Calculated properties

## C1 Hf3 Sb1 (100) surface (Cmcm), film thickness 3.5 Å
MS0 results
N(E) within ~0.2 eV of EF: 0.720 states/eV per atom

## Ag4 Cu1 (110) surface (P4/mmm), film thickness 8.1 Å
DFT-r2SCAN results
remark: doubtful
N(E) within ~0.2 eV of EF: 0.258 states/eV per atom

## Ag1 Cu1 In1 Y1 (110) surface (F-43m), film thickness 9.5 Å
mTASK results
N(E) within ~0.2 eV of EF: 0.433 states/eV per atom

## Bi1 Nb1 Zr3, thin film exposing the (001) face, film thickness ~11 Å, plane indexed on the ordered lattice
WC results
N(E) within ~0.2 eV of EF: 1.299 states/eV per atom

## Mg3PtAu2 (P4/mmm), (110) surface, 4.5 Å film
HSE12s results
remark: doubtful
N(E) within ~0.2 eV of EF: 0.431 states/eV per atom

## MgHfZn (P4/nmm), (100) surface, 8.0 Å film
DFT-HSE06 results
N(E) within ~0.2 eV of EF: 0.467 states/eV per atom

## Fe1 Ga1 Pt3 (C2/c)
DFT-PBEsol results
N(E) within ~0.2 eV of EF: 0.553 states/eV per atom
spin polarization near the Fermi level: -25.17 %
G_Hill: 70.07 GPa
Young's modulus E in the Hill approximation: 190.4 GPa
largest on-site spin moment: 3.047 μ_B
ν_VRH: 0.359

## La1 P2 Rh2 (100) surface (P4/nmm), film thickness 8.3 Å
DFT-PBEsol results
N(E) within ~0.2 eV of EF: 0.449 states/eV per atom

## Ag1 Pd2 W1 (110) surface (P4/mmm), film thickness 7.9 Å
DFT-r2SCAN results
N(E) within ~0.2 eV of EF: 0.543 states/eV per atom

## MgZrN2, (001) film, about 11 Å thick ({11-20} on the underlying hexagonal axes), with Cu for the outermost Mg
DFT-HSE06 results
N(E) within ~0.2 eV of EF: 0.045 states/eV per atom

## Pd5 Sc4 Zr1 (P4/mmm)
rev-vdW-DF2 results
N(E) within ~0.2 eV of EF: 0.789 states/eV per atom

## Mg1 Ni1 Pt2 (100) surface (I4/mmm), film thickness 7.8 Å
r2SCAN+rVV10 results
N(E) within ~0.2 eV of EF: 0.592 states/eV per atom
largest on-site spin moment: 1.125 μ_B

## Ag2 Br6 Cr1 (R-3)
MGGAC results
N(E) within ~0.2 eV of EF: 0.740 states/eV per atom
spin polarization near the Fermi level: 70.13 %
largest on-site spin moment: 3.028 μ_B

## Ag1 Ca5 (110) surface (P4/mmm), film thickness 5.3 Å
r2SCAN+SOC results
N(E) within ~0.2 eV of EF: 0.981 states/eV per atom

## ZrS (zirconium monosulfide) (P4/nmm), (100) surface, film thickness 12.5 Å
MS1 results
N(E) within ~0.2 eV of EF: 0.474 states/eV per atom

## Ag2 In1 Zr1 (Fm-3m)
HISS results
N(E) within ~0.2 eV of EF: 0.292 states/eV per atom
mean magnitude of the group velocity on the Fermi surface: 8.326 10⁵ m/s

## Ga1 Pt4 Sn1 (101) surface (P4/mmm), film thickness 10.2 Å
DFT-PBEsol results
N(E) within ~0.2 eV of EF: 0.340 states/eV per atom

## RuNi2Cu2Al5 (P4/mmm), (110) surface, 4.2 Å film
DFT-PBEsol results
N(E) within ~0.2 eV of EF: 0.630 states/eV per atom

## Ti2MnIn (P4/mmm)
HISS results
N(E) within ~0.2 eV of EF: 0.234 states/eV per atom
mean magnitude of the group velocity on the Fermi surface: 3.465 10⁵ m/s

## C2 Hf1 N2 Ti3 (110) surface (P4mm), film thickness 4.4 Å
vdW-DF-C09 results
N(E) within ~0.2 eV of EF: 0.351 states/eV per atom

## CoGe2, (100) film, about 7 Å thick, with Ir for the outermost Co
DFT-PBEsol results
N(E) within ~0.2 eV of EF: 0.500 states/eV per atom

## Ge1 Mg1 V1 (P4/nmm)
AM05 results
N(E) within ~0.2 eV of EF: 0.520 states/eV per atom

## Hf2N (dihafnium nitride) (Pnnm)
MVS results
N(E) within ~0.2 eV of EF: 0.357 states/eV per atom

## MnP-type FeAs (Pnma), (001) surface, 11.8 Å film
HSEsol results
remark: not the ground state
N(E) within ~0.2 eV of EF: 0.235 states/eV per atom
spin polarization near the Fermi level: 2.32 %
largest on-site spin moment: 2.775 μ_B

## Al7 Ga5 (100) surface (C2/m), film thickness 19.7 Å
DFT-PBEsol results
remark: doubtful
N(E) within ~0.2 eV of EF: 0.389 states/eV per atom

## Hf2 Mg1 Pt4 Zn1 (R-3m)
DFT-r2SCAN results
N(E) within ~0.2 eV of EF: 0.459 states/eV per atom

## Al1 Cu2 (10-10) surface (P-3m1), film thickness 3.6 Å
DFT-HSE06 results
N(E) within ~0.2 eV of EF: 0.363 states/eV per atom

## CaRuRhC2 (I-4m2), (100) surface, 11.1 Å film
DFT-r2SCAN results
N(E) within ~0.2 eV of EF: 0.307 states/eV per atom

## Se1 Ta1 Te1 (P3m1), 2D form, 4-layer slab
rev-vdW-DF2 results
N(E) within ~0.2 eV of EF: 0.650 states/eV per atom

## Nb8W (I4/mmm)
GAM results
N(E) within ~0.2 eV of EF: 1.333 states/eV per atom

## ordered W0.5Mo0.5Ge2 (110) surface (P4/mmm), film thickness 4.7 Å
DFT-HSE06 results
N(E) within ~0.2 eV of EF: 0.500 states/eV per atom

## Ag5 Cu1 (110) surface (P4/mmm), film thickness 4.0 Å
DFT-PBEsol results
remark: doubtful
N(E) within ~0.2 eV of EF: 0.293 states/eV per atom